We ran SevenNet-0 (machine-learned potential) on TiTaZnC (R3m) and found that its elastic stiffness constant C44 is 47.09 GPa, its Poisson's ratio (Voigt–Reuss–Hill average) is 0.313, its polycrystalline longitudinal sound velocity is 4.752 km s⁻¹, its transverse sound velocity vt of the polycrystalline aggregate is 2.477 km s⁻¹ and its θD from elastic constants is 340.5 K.

When FrOsF₆ (R3̄) is calculated with PBEsol, the elastic stiffness constant C44 is 2.87 GPa, the largest atomic spin magnetic moment is 1.588 Bohr magnetons, the Poisson's ratio (Voigt–Reuss–Hill average) is 0.244, the polycrystalline longitudinal sound velocity is 1.642 km s⁻¹, the transverse sound velocity vt of the polycrystalline aggregate is 0.956 km s⁻¹ and the θD from elastic constants is 117.7 K.

We ran PET-MAD-S 1.6 (machine-learned potential) on Hf3TaRh2 (P4/mmm) and found that its elastic stiffness constant C44 is 63.30 GPa and its Poisson's ratio (Voigt–Reuss–Hill average) is 0.370.

We ran PET-MAD-S 1.6 (machine-learned potential) on MgLu₂B₆ (P6/mmm) and found that its elastic stiffness constant C44 is 128.7 GPa, its highest zone-center phonon frequency of the computed cell is 650.1 cm⁻¹, its Poisson's ratio (Voigt–Reuss–Hill average) is 0.140, its polycrystalline longitudinal sound velocity is 6.454 km s⁻¹, its transverse sound velocity vt of the polycrystalline aggregate is 4.176 km s⁻¹ and its θD from elastic constants is 620.8 K.

When CaPdCuZn (R3m) is calculated with PET-OMat-S (machine-learned potential), the elastic stiffness constant C44 is 14.60 GPa, the Poisson's ratio (Voigt–Reuss–Hill average) is 0.288, the polycrystalline longitudinal sound velocity is 3.650 km s⁻¹, the transverse sound velocity vt of the polycrystalline aggregate is 1.992 km s⁻¹ and the θD from elastic constants is 243.7 K.

When NbPd₈ (I4/mmm) is calculated with SevenNet-l3i5 (machine-learned potential), the elastic stiffness constant C44 is 72.09 GPa, the Poisson's ratio (Voigt–Reuss–Hill average) is 0.369, the polycrystalline longitudinal sound velocity is 4.814 km s⁻¹, the transverse sound velocity vt of the polycrystalline aggregate is 2.191 km s⁻¹ and the θD from elastic constants is 294.0 K.

When Ti₂MoFe (P4/mmm) is calculated with EAM (force field), the elastic stiffness constant C44 is 91.72 GPa, the Poisson's ratio (Voigt–Reuss–Hill average) is 0.308, the polycrystalline longitudinal sound velocity is 5.958 km s⁻¹, the transverse sound velocity vt of the polycrystalline aggregate is 3.139 km s⁻¹ and the θD from elastic constants is 420.4 K.

When CdAlSbSe (R3m) is calculated with PET-OMAD-S (machine-learned potential), the elastic stiffness constant C44 is 17.69 GPa, the Poisson's ratio (Voigt–Reuss–Hill average) is 0.320, the polycrystalline longitudinal sound velocity is 3.946 km s⁻¹, the transverse sound velocity vt of the polycrystalline aggregate is 2.031 km s⁻¹ and the θD from elastic constants is 221.7 K.

We ran LDA on In₂SiS (P4̄m2) and found that its elastic stiffness constant C44 is 33.15 GPa, its Poisson's ratio (Voigt–Reuss–Hill average) is 0.305, its polycrystalline longitudinal sound velocity is 4.459 km s⁻¹, its transverse sound velocity vt of the polycrystalline aggregate is 2.362 km s⁻¹ and its θD from elastic constants is 263.9 K.

We ran PET-OMat-S (machine-learned potential) on Zr₂WMo₃ (R3̄m) and found that its elastic stiffness constant C44 is 56.56 GPa, its Poisson's ratio (Voigt–Reuss–Hill average) is 0.352, its polycrystalline longitudinal sound velocity is 5.233 km s⁻¹, its transverse sound velocity vt of the polycrystalline aggregate is 2.500 km s⁻¹ and its θD from elastic constants is 316.6 K.

When Hf₆ZrTi₂ (P6/mmm) is calculated with MACE-MPA-0 (machine-learned potential), the elastic stiffness constant C44 is 55.56 GPa, the Poisson's ratio (Voigt–Reuss–Hill average) is 0.291, the polycrystalline longitudinal sound velocity is 4.345 km s⁻¹, the transverse sound velocity vt of the polycrystalline aggregate is 2.359 km s⁻¹ and the θD from elastic constants is 282.5 K.

We ran SevenNet-0 (machine-learned potential) on Sc₄Ru₃Co (I4/mmm) and found that its elastic stiffness constant C44 is 34.91 GPa, its Poisson's ratio (Voigt–Reuss–Hill average) is 0.376, its polycrystalline longitudinal sound velocity is 5.499 km s⁻¹, its transverse sound velocity vt of the polycrystalline aggregate is 2.455 km s⁻¹ and its θD from elastic constants is 325.0 K.

We ran SevenNet-0 (machine-learned potential) on Ta3V8Au (P3m1) and found that its elastic stiffness constant C44 is 40.11 GPa and its Poisson's ratio (Voigt–Reuss–Hill average) is 0.397.

When BaMgCu (P-62m) is calculated with PET-OMAD-S (machine-learned potential), the elastic stiffness constant C44 is 18.81 GPa, the highest zone-center phonon frequency of the computed cell is 209.3 cm⁻¹ and the Poisson's ratio (Voigt–Reuss–Hill average) is 0.377.

We ran SevenNet-l3i5 (machine-learned potential) on YPt₂Al (R3̄m) and found that its elastic stiffness constant C44 is 37.38 GPa, its Poisson's ratio (Voigt–Reuss–Hill average) is 0.371, its polycrystalline longitudinal sound velocity is 3.799 km s⁻¹, its transverse sound velocity vt of the polycrystalline aggregate is 1.722 km s⁻¹ and its θD from elastic constants is 215.3 K.

When iron digermanide (P4₂/mnm) is calculated with PBEsol, the elastic stiffness constant C44 is 73.80 GPa and the Poisson's ratio (Voigt–Reuss–Hill average) is 0.291.

We ran SevenNet-0 (machine-learned potential) on CaPd₂Sn (P6₃/mmc) and found that its elastic stiffness constant C44 is 22.97 GPa, its Poisson's ratio (Voigt–Reuss–Hill average) is 0.340, its polycrystalline longitudinal sound velocity is 3.778 km s⁻¹, its transverse sound velocity vt of the polycrystalline aggregate is 1.861 km s⁻¹ and its θD from elastic constants is 225.3 K.

We ran PBEsol on Zr₂Pt₂SnSi (R3m) and found that its elastic stiffness constant C44 is 62.77 GPa, its Poisson's ratio (Voigt–Reuss–Hill average) is 0.311, its polycrystalline longitudinal sound velocity is 4.969 km s⁻¹, its transverse sound velocity vt of the polycrystalline aggregate is 2.603 km s⁻¹ and its θD from elastic constants is 319.6 K.

We ran EAM (force field) on Ti₅Pt₄Pd (P4/mmm) and found that its elastic stiffness constant C44 is 55.31 GPa, its Poisson's ratio (Voigt–Reuss–Hill average) is 0.396, its polycrystalline longitudinal sound velocity is 4.135 km s⁻¹, its transverse sound velocity vt of the polycrystalline aggregate is 1.716 km s⁻¹ and its θD from elastic constants is 228.4 K.

We ran PET-MAD-S 1.6 (machine-learned potential) on Sc₂GaSn₃ (I4₁/amd) and found that its elastic stiffness constant C44 is 41.22 GPa, its Poisson's ratio (Voigt–Reuss–Hill average) is 0.243, its polycrystalline longitudinal sound velocity is 4.207 km s⁻¹, its transverse sound velocity vt of the polycrystalline aggregate is 2.451 km s⁻¹ and its θD from elastic constants is 288.2 K.

We ran PET-OMat-S (machine-learned potential) on MnGaAl2 (I4/mmm) and found that its elastic stiffness constant C44 is 59.61 GPa, its Poisson's ratio (Voigt–Reuss–Hill average) is 0.236, its polycrystalline longitudinal sound velocity is 6.191 km s⁻¹, its transverse sound velocity vt of the polycrystalline aggregate is 3.639 km s⁻¹ and its θD from elastic constants is 495.4 K.

When LaZnGe (I-4m2) is calculated with MACE-MPA-0 (machine-learned potential), the elastic stiffness constant C44 is 46.70 GPa, the Poisson's ratio (Voigt–Reuss–Hill average) is 0.224, the polycrystalline longitudinal sound velocity is 4.386 km s⁻¹, the transverse sound velocity vt of the polycrystalline aggregate is 2.615 km s⁻¹ and the θD from elastic constants is 301.1 K.

When MgPt₄Pd₄ (I4/mmm) is calculated with MACE-MPA-0 (machine-learned potential), the elastic stiffness constant C44 is 96.83 GPa, the Poisson's ratio (Voigt–Reuss–Hill average) is 0.343, the polycrystalline longitudinal sound velocity is 4.205 km s⁻¹, the transverse sound velocity vt of the polycrystalline aggregate is 2.054 km s⁻¹ and the θD from elastic constants is 275.6 K.

When Hf₅PtZn₄ (P4/mmm) is calculated with PET-OMat-S (machine-learned potential), the elastic stiffness constant C44 is 61.55 GPa, the Poisson's ratio (Voigt–Reuss–Hill average) is 0.356, the polycrystalline longitudinal sound velocity is 3.750 km s⁻¹, the transverse sound velocity vt of the polycrystalline aggregate is 1.775 km s⁻¹ and the θD from elastic constants is 226.6 K.

When Pd₂CuIn (P3m1) is calculated with PET-MAD-S 1.6 (machine-learned potential), the elastic stiffness constant C44 is 52.97 GPa, the Poisson's ratio (Voigt–Reuss–Hill average) is 0.368, the polycrystalline longitudinal sound velocity is 4.095 km s⁻¹, the transverse sound velocity vt of the polycrystalline aggregate is 1.871 km s⁻¹ and the θD from elastic constants is 249.4 K.

When Co₂PtNi₂Al₅ (P4/mmm) is calculated with MACE-MPA-0 (machine-learned potential), the elastic stiffness constant C44 is 108.9 GPa, the Poisson's ratio (Voigt–Reuss–Hill average) is 0.328, the polycrystalline longitudinal sound velocity is 6.053 km s⁻¹, the transverse sound velocity vt of the polycrystalline aggregate is 3.062 km s⁻¹ and the θD from elastic constants is 442.1 K.

When HfZrAg (I4mm) is calculated with MACE-MPA-0 (machine-learned potential), the elastic stiffness constant C44 is 64.93 GPa, the Poisson's ratio (Voigt–Reuss–Hill average) is 0.329, the polycrystalline longitudinal sound velocity is 4.015 km s⁻¹, the transverse sound velocity vt of the polycrystalline aggregate is 2.025 km s⁻¹ and the θD from elastic constants is 244.8 K.

We ran MACE-MPA-0 (machine-learned potential) on Ba₂Sr₄Bi₃O₂ (I4/mmm) and found that its elastic stiffness constant C44 is 16.27 GPa, its Poisson's ratio (Voigt–Reuss–Hill average) is 0.223, its polycrystalline longitudinal sound velocity is 3.091 km s⁻¹, its transverse sound velocity vt of the polycrystalline aggregate is 1.845 km s⁻¹ and its θD from elastic constants is 188.4 K.

We ran PET-MAD-S 1.6 (machine-learned potential) on GeSc₂Te₄ (I4̄) and found that its elastic stiffness constant C44 is 6.31 GPa, its Poisson's ratio (Voigt–Reuss–Hill average) is 0.381, its polycrystalline longitudinal sound velocity is 2.484 km s⁻¹, its transverse sound velocity vt of the polycrystalline aggregate is 1.091 km s⁻¹ and its θD from elastic constants is 109.5 K.

When CsKMg₂As₂ (P4mm) is calculated with PET-MAD-S 1.6 (machine-learned potential), the elastic stiffness constant C44 is 11.42 GPa, the Poisson's ratio (Voigt–Reuss–Hill average) is 0.189, the polycrystalline longitudinal sound velocity is 3.436 km s⁻¹, the transverse sound velocity vt of the polycrystalline aggregate is 2.127 km s⁻¹ and the θD from elastic constants is 226.2 K.

We ran SevenNet-l3i5 (machine-learned potential) on niobium carbide (P6̄m2) and found that its elastic stiffness constant C44 is 111.8 GPa and its Poisson's ratio (Voigt–Reuss–Hill average) is 0.303. When NbC (Fm-3m) is measured, the Poisson's ratio is 0.227.

When In8NAs7 (R3) is calculated with PET-OMat-S (machine-learned potential), the elastic stiffness constant C44 is 24.06 GPa, the highest zone-center phonon frequency of the computed cell is 417.5 cm⁻¹, the Poisson's ratio (Voigt–Reuss–Hill average) is 0.292, the HV (empirical estimate) is 3.636 GPa, the polycrystalline longitudinal sound velocity is 3.692 km s⁻¹ and the transverse sound velocity vt of the polycrystalline aggregate is 2.000 km s⁻¹.